Computed values

* reaction Rh(acac)(cod)* + O* → Rh(cyclo[CH2CH2CHCHCH2CHCHCH])(acac)* + OH* on Rh(111), acac: acetylacetonate, cod: 1,5-cyclooctadiene: harmonic transition-state theory on RPBE//rev-vdW-DF2 log10 of the forward rate constant in s⁻¹ (200 °C, per site at unit coverages) -6.9, log10 of the forward rate constant in s⁻¹ (300 °C, per site at unit coverages) -3.4, log10 of the forward rate constant in s⁻¹ (400 °C, per site at unit coverages) -0.9, log10 of the backward rate constant in s⁻¹ (300 °C, per site at unit coverages) 0.3
* loss of one H atom from adsorbed CH3NH2 to the W(110) surface, leaving CH3NH* and H*: harmonic transition-state theory on rev-vdW-DF2 (remark: this method missed its lab check on barriers) log10 of the forward rate constant in s⁻¹ (200 °C) 5.6, log10 of the forward rate constant in s⁻¹ (300 °C) 6.8, log10 of the forward rate constant in s⁻¹ (400 °C) 7.7, log10 of the backward rate constant in s⁻¹ (300 °C, per site at unit coverages) -1.3, log10 of the reaction probability per collision from the gas (300 °C) 0.0
* reaction ZrCl* + H* → Zr* + HCl* on Si-terminated ZrSi2(021) (axes c < a < b): harmonic transition-state theory on r2SCAN+rVV10//rev-vdW-DF2 (remark: the same calculation in rev-vdW-DF2 missed its lab check on barriers; probably too high; no saddle, and the path may rise further) log10 of the forward rate constant in s⁻¹ (200 °C, per site at unit coverages) -17.2, log10 of the forward rate constant in s⁻¹ (300 °C, per site at unit coverages) -11.8, log10 of the forward rate constant in s⁻¹ (400 °C, per site at unit coverages) -7.9
* the reaction CH* + O* → OH* + C* on Ru(10-15): harmonic transition-state theory on rev-vdW-DF2 (remark: this method missed its lab check on barriers) log10 of the forward rate constant in s⁻¹ (200 °C, per site at unit coverages) 1.3, log10 of the forward rate constant in s⁻¹ (300 °C, per site at unit coverages) 3.3, log10 of the forward rate constant in s⁻¹ (400 °C, per site at unit coverages) 4.7, log10 of the backward rate constant in s⁻¹ (300 °C, per site at unit coverages) 6.4
* splitting of CHOH* into CH* and OH* on the Mo5Si3(110) surface with silicon as the outermost layer: harmonic transition-state theory on optB88-vdW//rev-vdW-DF2 (remark: the same calculation in rev-vdW-DF2 missed its lab check on barriers) log10 of the forward rate constant in s⁻¹ (200 °C) 13.0, log10 of the forward rate constant in s⁻¹ (300 °C) 13.0, log10 of the forward rate constant in s⁻¹ (400 °C) 13.1, log10 of the backward rate constant in s⁻¹ (300 °C, per site at unit coverages) -0.6
* decomposition of surface-bound CCH2CH2C to 2 surface-bound CH2C fragments on the Ir(111) facet: harmonic transition-state theory on rev-vdW-DF2 (remark: this method missed its lab check on barriers) log10 of the forward rate constant in s⁻¹ (200 °C) -1.3, log10 of the forward rate constant in s⁻¹ (300 °C) 1.5, log10 of the forward rate constant in s⁻¹ (400 °C) 3.4, log10 of the backward rate constant in s⁻¹ (300 °C, per site at unit coverages) 1.4
* dissociation of adsorbed CH3NCH2 into adsorbed CH3NCH and H on the Al/Rh-terminated RhAl(110) surface: harmonic transition-state theory on RPBE//rev-vdW-DF2 log10 of the forward rate constant in s⁻¹ (200 °C) 11.5, log10 of the forward rate constant in s⁻¹ (300 °C) 11.8, log10 of the forward rate constant in s⁻¹ (400 °C) 12.1, log10 of the backward rate constant in s⁻¹ (300 °C, per site at unit coverages) 7.3, log10 of the reaction probability per collision from the gas (300 °C) -3.8
* loss of one Cl atom from adsorbed SiCl(CH3)3 to the Co(0001) surface, leaving Si(CH3)3* and Cl*: harmonic transition-state theory on r2SCAN+rVV10//rev-vdW-DF2 (remark: the same calculation in rev-vdW-DF2 missed its lab check on barriers) log10 of the forward rate constant in s⁻¹ (200 °C) 6.5, log10 of the forward rate constant in s⁻¹ (300 °C) 7.4, log10 of the forward rate constant in s⁻¹ (400 °C) 8.1, log10 of the backward rate constant in s⁻¹ (300 °C, per site at unit coverages) -1.3, log10 of the reaction probability per collision from the gas (300 °C) -3.1
* CHCHC(CHC)CHC* → CCHCCHC* + C2H2* on Ni(111): harmonic transition-state theory on RPBE//rev-vdW-DF2 log10 of the forward rate constant in s⁻¹ (200 °C) 4.0, log10 of the forward rate constant in s⁻¹ (300 °C) 5.6, log10 of the forward rate constant in s⁻¹ (400 °C) 6.7, log10 of the backward rate constant in s⁻¹ (300 °C, per site at unit coverages) 3.6
* reaction Mo(N(CH3)2)2* → Mo(CH3NCH2)(N(CH3)2)* + H* on Mo(321): harmonic transition-state theory on RPBE//rev-vdW-DF2 log10 of the forward rate constant in s⁻¹ (200 °C) 7.2, log10 of the forward rate constant in s⁻¹ (300 °C) 8.2, log10 of the forward rate constant in s⁻¹ (400 °C) 8.8, log10 of the backward rate constant in s⁻¹ (300 °C, per site at unit coverages) -0.2
* surface reaction SiF3I(ads) → SiF2I(ads) + F(ads) on C49-TiSi2(021) with Si termination (lattice parameters a < c < b): harmonic transition-state theory on r2SCAN+rVV10//rev-vdW-DF2 (remark: the same calculation in rev-vdW-DF2 missed its lab check on barriers; the path may rise further; only an estimate, as no saddle converged) log10 of the forward rate constant in s⁻¹ (200 °C) 8.7, log10 of the forward rate constant in s⁻¹ (300 °C) 9.2, log10 of the forward rate constant in s⁻¹ (400 °C) 9.6, log10 of the reaction probability per collision from the gas (300 °C) -4.4
* the reaction NiCl2* + SiH3* → NiCl* + SiH3Cl* on Si-terminated NiSi2(111): harmonic transition-state theory on optB88-vdW//rev-vdW-DF2 (remark: the same calculation in rev-vdW-DF2 missed its lab check on barriers; the saddle is only one stage's, and another may be higher; DFT didn't follow the whole path) log10 of the forward rate constant in s⁻¹ (200 °C, per site at unit coverages) 3.1, log10 of the forward rate constant in s⁻¹ (300 °C, per site at unit coverages) 4.6, log10 of the forward rate constant in s⁻¹ (400 °C, per site at unit coverages) 5.6, log10 of the backward rate constant in s⁻¹ (300 °C, per site at unit coverages) 5.2
* conversion of adsorbed Mo(NH)F4 to adsorbed Mo(HF)NF3 on Mo/N-terminated β-Mo2N(001): harmonic transition-state theory on rev-vdW-DF2 (remark: this method missed its lab check on barriers) log10 of the forward rate constant in s⁻¹ (200 °C) 1.7, log10 of the forward rate constant in s⁻¹ (300 °C) 3.7, log10 of the forward rate constant in s⁻¹ (400 °C) 5.1, log10 of the backward rate constant in s⁻¹ (300 °C) 12.4
* the reaction Ru(C6H6)* → Ru(cyclo[CCHCHCHCHCH])* + H* on Ru/Si-terminated CsCl-type RuSi(110): harmonic transition-state theory on r2SCAN+rVV10//rev-vdW-DF2 (remark: the same calculation in rev-vdW-DF2 missed its lab check on barriers) log10 of the forward rate constant in s⁻¹ (200 °C) -6.1, log10 of the forward rate constant in s⁻¹ (300 °C) -2.9, log10 of the forward rate constant in s⁻¹ (400 °C) -0.6, log10 of the backward rate constant in s⁻¹ (300 °C, per site at unit coverages) 8.6
* cyclo[CH(SiH)CHCHCHCH](ads) → cyclo[CH(Si)CHCHCHCH](ads) + H(ads) over Si-terminated Mo3Si (110): harmonic transition-state theory on rev-vdW-DF2 (remark: this method missed its lab check on barriers) log10 of the forward rate constant in s⁻¹ (200 °C) 10.7, log10 of the forward rate constant in s⁻¹ (300 °C) 11.1, log10 of the forward rate constant in s⁻¹ (400 °C) 11.5
* the reaction CHCHCHCCH* → CHCHCHC* + CH* on Ni/Si-terminated NiSi(010) (axes b < a < c): harmonic transition-state theory on rev-vdW-DF2 (remark: this method missed its lab check on barriers; the surface itself rearranges) log10 of the forward rate constant in s⁻¹ (200 °C) -0.9, log10 of the forward rate constant in s⁻¹ (300 °C) 1.4, log10 of the forward rate constant in s⁻¹ (400 °C) 3.1, log10 of the backward rate constant in s⁻¹ (300 °C, per site at unit coverages) -2.5